Simulation summary

sodium phosphide (Na₃P) (space group P6₃cm)
functional: r²SCAN+SOC
valence spin splitting: 0.00 meV
conduction spin splitting: 0.00 meV

C₃₆H₂₆S₄ (space group P1̄)
functional: r²SCAN+SOC
valence spin splitting: 0.00 meV
valence spin splitting coefficient α: 0.00 eV Å
conduction spin splitting: 0.00 meV
conduction spin splitting coefficient α: 0.00 eV Å

Zn₄P₆N₁₂S (space group I4̄3m)
functional: r²SCAN+SOC
valence spin splitting: 0.00 meV
conduction spin splitting: 0.00 meV

YZnInTe3 (space group Cmcm)
functional: r²SCAN+SOC
valence spin splitting: 0.00 meV
valence spin splitting coefficient α: 0.00 eV Å
conduction spin splitting: 0.00 meV
conduction spin splitting coefficient α: 0.00 eV Å

lanthanum aluminum boride (LaAl₂B₂₈) (space group P1)
functional: r²SCAN+SOC
valence spin splitting: 0.00 meV
valence spin splitting coefficient α: 0.09 eV Å
conduction spin splitting: 7 meV

C₁₀H₆O₂S₂ (space group P2₁/c)
functional: r²SCAN+SOC
valence spin splitting: 0.00 meV
valence spin splitting coefficient α: 0.00 eV Å
conduction spin splitting: 0.00 meV
conduction spin splitting coefficient α: 0.00 eV Å

CoSCl (space group C2/m)
functional: r²SCAN+SOC
valence spin splitting: 0.00 meV
valence spin splitting coefficient α: 0.00 eV Å
conduction spin splitting: 0.00 meV
conduction spin splitting coefficient α: 0.00 eV Å

rubidium gold oxide (Rb₈Au₂O₃) (space group C2/m)
functional: r²SCAN+SOC
valence spin splitting: 0.00 meV
valence spin splitting coefficient α: 0.00 eV Å
conduction spin splitting: 0.00 meV
conduction spin splitting coefficient α: 0.00 eV Å

Sr₂Ca(BO₃)₂ (space group R3̄m)
functional: r²SCAN+SOC
valence spin splitting: 0.00 meV
valence spin splitting coefficient α: 0.00 eV Å
conduction spin splitting: 0.00 meV
conduction spin splitting coefficient α: 0.00 eV Å

K2NbOF5 (space group I4)
functional: r²SCAN+SOC
valence spin splitting: 2 meV
conduction spin splitting: 0.00 meV

La₂GeI₂ (space group R3̄m)
functional: r²SCAN+SOC
valence spin splitting: 0.00 meV
valence spin splitting coefficient α: 0.00 eV Å
conduction spin splitting: 0.00 meV
conduction spin splitting coefficient α: 0.00 eV Å

Bi2O3 (space group Pbcn)
functional: r²SCAN+SOC
valence spin splitting: 0.00 meV
valence spin splitting coefficient α: 0.00 eV Å
conduction spin splitting: 0.00 meV
conduction spin splitting coefficient α: 0.00 eV Å

MgH₁₀As₄O₁₆ (space group P1̄)
functional: r²SCAN+SOC
valence spin splitting: 0.00 meV
valence spin splitting coefficient α: 0.00 eV Å
conduction spin splitting: 0.00 meV
conduction spin splitting coefficient α: 0.00 eV Å

calcium zirconium oxide (CaZr₄O₉) (space group C2/m)
functional: r²SCAN+SOC
valence spin splitting: 0.00 meV
valence spin splitting coefficient α: 0.00 eV Å
conduction spin splitting: 0.00 meV
conduction spin splitting coefficient α: 0.00 eV Å

Ca₆Ge₂O (space group P2₁/c)
functional: r²SCAN+SOC
valence spin splitting: 0.00 meV
valence spin splitting coefficient α: 0.00 eV Å
conduction spin splitting: 0.00 meV
conduction spin splitting coefficient α: 0.00 eV Å

BaPbHgO2I2 (space group Cm)
functional: r²SCAN+SOC
valence spin splitting: 150 meV
valence spin splitting coefficient α: 0.82 eV Å
conduction spin splitting: 630 meV

FrNa₂Be₆(BO₃)₅ (space group C2)
functional: r²SCAN+SOC
valence spin splitting: 1 meV
conduction spin splitting: 0.00 meV

SiO₂ (space group I4/mcm)
functional: r²SCAN+SOC
valence spin splitting: 0.00 meV
valence spin splitting coefficient α: 0.00 eV Å
conduction spin splitting: 0.00 meV
conduction spin splitting coefficient α: 0.00 eV Å

Sc2GaF9 (space group P-3m1)
functional: r²SCAN+SOC
valence spin splitting: 0.00 meV
valence spin splitting coefficient α: 0.00 eV Å
conduction spin splitting: 0.00 meV
conduction spin splitting coefficient α: 0.00 eV Å

lithium magnesium osmium hydride (LiMg₄Os₂H₁₃) (space group P6₃/mmc)
functional: r²SCAN+SOC
valence spin splitting: 0.00 meV
valence spin splitting coefficient α: 0.00 eV Å
conduction spin splitting: 0.00 meV
conduction spin splitting coefficient α: 0.00 eV Å

strontium silver magnesium chloride (SrAg₂MgCl₆) (space group R3)
functional: r²SCAN+SOC
valence spin splitting: 0.00 meV
valence spin splitting coefficient α: 0.06 eV Å
conduction spin splitting: 0.00 meV

cesium lead magnesium bromide (Cs₃Pb₂MgBr₉) (space group P3̄m1)
functional: r²SCAN+SOC
valence spin splitting: 0.00 meV
valence spin splitting coefficient α: 0.00 eV Å
conduction spin splitting: 0.00 meV
conduction spin splitting coefficient α: 0.00 eV Å

C₁₃H₁₆O₃ (space group P2₁)
functional: r²SCAN+SOC
valence spin splitting: 0.00 meV
conduction spin splitting: 0.00 meV

NaSCN·2H2O (space group C2/c)
functional: r²SCAN+SOC
valence spin splitting: 0.00 meV
valence spin splitting coefficient α: 0.00 eV Å
conduction spin splitting: 0.00 meV
conduction spin splitting coefficient α: 0.00 eV Å